Computed values

crystal; symmetry; system; method; remark; result
Ge_db (back-bonded to three O) near the interface of a nitrided GeO2 film on a Ge(001) substrate; -; 5.1 Å into the amorphous GeO2 from interface 1, total charge 0, reaction: Ge• + HCl → Ge-Cl + H; HISS; "one path at one site in one model; the released atom ends up bonded, not free; not checked against measurements"; "initial-state energy relative to the isolated neutral dangling bond and gas-phase HCl 0.45 eV; saddle-point energy relative to the neutral dangling bond and HCl at infinite separation 1.37 eV; FS energy referenced to the separated reactants, neutral dangling bond and gas-phase HCl 0.06 eV"
wurtzite GaN; P63mc; Sc on Ga's site next to a vacancy of Ga, charge -1, spin 1, about Cs symmetry, nucleus: Ga with 4 N at 1.92 to 1.96 Å, 1.92 Å from the atom with the most spin, mean of 2 alike; hybrid DFT (HSE06); -; "⁶⁹Ga nuclear quadrupole coupling eQV_zz/h 13.2 MHz; η_Q 0.21; N↑ − N↓ in the atom's Voronoi cell -0.005 electrons; s-orbital spin population in the atom's PAW sphere -0.006 electrons; p contribution to the site's PAW-sphere spin magnetisation -0.011 electrons; N_d↑ − N_d↓ in the atom's PAW sphere 0.009 electrons"
a Si dangling bond (backed by two Si and one O) near the interface of Al2O3 on Si(001); -; 0.6 Å into the Si from interface 1, the upper (001) face of Si against Al2O3, total charge -1, reaction: Si-H → H in one of that atom's back bonds; r²SCAN + harmonic transition-state theory; "one path at one site in one model; a carrier stays in the bands, so the reacting atoms have another charge; only H's modes are counted, with one too many at the saddle; no tunnelling; the same calculation in HSE06 missed its lab check"; "KIE (k_H/k_D) of the forward reaction at 125 °C 1.4; KIE (k_H/k_D) of the forward reaction at 400 °C 1.2"
Al3InP4; P-43m; interstitial Zn atom, an ordered alloy; hybrid DFT (HSE06); -; "nearest-neighbour distance d_NN of Zn (neighbour: P), charge +2 2.36 Å; nearest-neighbour distance d_NN of Zn (neighbour: P), charge +1 2.38 Å; nearest-neighbour distance d_NN of Zn (neighbour: Al), charge 0 2.54 Å"
O(2×2)/Ru(0001) surface with hcp-site O at 1/4 ML coverage; -; "surface O atom (bonded to Ru, and to Si of the adsorbate; 0.8 Å above the adsorbate-free surface's top heavy atom) beside reacted SiH2(NHtBu)2 (split into C8H20N2Si (on O and Ru) and 2 × H (on Ru)), coverage 0.57 per nm²"; r²SCAN ΔSCF on r²SCAN+rVV10 geometries; "its lab check passed, but had no case like this; other products may be lower"; O 1s core-level binding energy (CLBE, Fermi-level reference, aligned to one measured peak) 529.24 eV
individual H atom on the (111) surface of Au; -; -; r²SCAN+rVV10; -; "minimum adatom–Au distance at the TS of the lowest-barrier hop 1.80 Å; z_TS − z_top(clean) for the lowest-barrier hop 1.03 Å; QTAIM (Bader) charge at the saddle point of the lowest-barrier hop -0.06 e; absolute Hirshfeld spin moment of the adatom at the saddle point of the easiest hop 0.00 μ_B"
Sn5 adsorbed on single-layer 1T-PtSe2; -; lowest form found, unreacted with the surface; r²SCAN+rVV10; this method missed its lab check; "E_b/n relative to isolated adatoms (positive = attractive) 1.09 eV; cluster binding energy per atom with respect to atoms in vacuum (> 0 if bound) 2.72 eV; reaction energy for dissociation into adsorbed fragments of 3 and 2 atoms 1.77 eV"
hydroxylated bixbyite In2O3(111), with 3.4 bridging OH per nm²; -; "Ga atom (in C2H6Ga; bonded to 2 C, and to 2 O of the surface) of the adsorbed product of the step O-H* + GaMe3 → O-GaMe2* + CH4, coverage 0.56 per nm²"; r²SCAN ΔSCF on r²SCAN+rVV10 geometries; "its lab check passed, but had no case like this; its calibration, in a metal, may not carry over; the product may have lower forms"; E_B(Ga 2p3/2) (adsorbate-free surface E_vac = 0, calibrated to one experimental line) 1121.06 eV
acac(ads) + NH3(ads) → Hacac(ads) + NH2(ads) on Rh(100); -; Hacac: acetylacetone (enol), acac: acetylacetonate; optB88-vdW//rev-vdW-DF2; not checked against measurements; reaction energy relative to isolated adsorbed species, without coadsorbate interactions -0.16 eV
interstitial O in amorphous In-Ga-Zn-O with an In:Ga:Zn atomic ratio of 1:1:2; -; at a site where it rests at charge 0 as a peroxide ion, with O bonded to Ga at 1.89 Å, Ga at 1.97 Å, and O bonded to Zn at 2.10 Å, In at 2.14 Å; HSE06 (relaxed in HSE06); "a learned potential made the glass; not checked against measurements, and a related check on crystals missed; one site in one model; includes a lasting rearrangement of the glass"; (0/2−) CTL above the VBM 1.36 eV
zinc-blende GaP; F-43m; Co on Ga's site, net spin 2 μB at charge 0 and 3 μB at charge -1; DFT (r2SCAN); depends on the cell's size; "generalised configuration coordinate offset ΔQ between the 0 and -1 charge states 1.02 amu^½ Å; peak atomic displacement for the 0/-1 charge-state pair 0.04 Å"
*CH2CHCO + *O → *CHCHCO + *OH on Ni(111); -; -; harmonic transition-state theory on optB88-vdW//rev-vdW-DF2; the same calculation in rev-vdW-DF2 missed its lab check on barriers; "log10(k_f/s⁻¹) at 200 °C, per site at unit coverages 1.3; log10(k_f/s⁻¹) at 300 °C, per site at unit coverages 3.4; log10(k_f/s⁻¹) at 400 °C, per site at unit coverages 4.9; log10 of the reverse rate coefficient in s⁻¹ per surface site at 300 °C, for unit coverages of the reacting species 3.5"
reconstructed OH-terminated amorphous SiO2 after addition of HCl at 0.7 per nm²; -; recoil ejection of H from the surface, kick along the outward normal to the H atom and not to its ligands, which has 1 H-Cl bond to the surface or its ligands and lies 0.71 Å below the highest atom, 1.45 nm² cell at 0 K; HSE06 on r²SCAN geometries; "not checked against measurements; a learned potential made the glass"; unrelaxed binding energy of H (cost of removal as a neutral atom, all atoms fixed) 4.75 eV
bare monoclinic ZrO2(001); -; ordered monolayer of the phosphonic acid C12H27O3P (R-PO(OH)2 → RPO3H* + H*, R = dodecyl, H* on a surface anion), 3.73 molecules per nm², 1 per cell; r²SCAN+rVV10 on rev-vdW-DF2 geometries; "this kind of calculation missed its lab check; such changes were mostly too negative; the surface may rebuild to a lower form; includes a rearrangement of the surface"; vacuum level shift ΔE_vac on coating, excluding band bending -1.27 eV
reaction of SiHCl2N(CH3)2 with HCl to form SiCl3N(CH3)2 and H2 in the gas phase; -; -; transition-state theory with Eckart tunneling on ωB97M-V//ωB97X-D3(BJ); this method missed its lab check on rates; "log₁₀[k_∞(100 °C)/(cm³ molec⁻¹ s⁻¹)] -35.3; log₁₀[k_∞(200 °C)/(cm³ molec⁻¹ s⁻¹)] -30.7; log₁₀[k_∞(300 °C)/(cm³ molec⁻¹ s⁻¹)] -27.7; log₁₀[k_∞(400 °C)/(cm³ molec⁻¹ s⁻¹)] -25.5"
third transition state in the aqueous cleavage of the Zr-O bond of Zr(OH)3-OZr(OH)3 (a cluster model of ZrO2) by HO2⁻ (keeping its O-O bond); -; "3 further explicit waters, etchant at 1 mol/L, a path on which the metal first binds the new group; at this point: H transfer"; B3LYP-D4/C-PCM; -; "Zr-O bond distance (bond to the leaving group) 2.175 Å; imaginary frequency magnitude 95 cm^-1"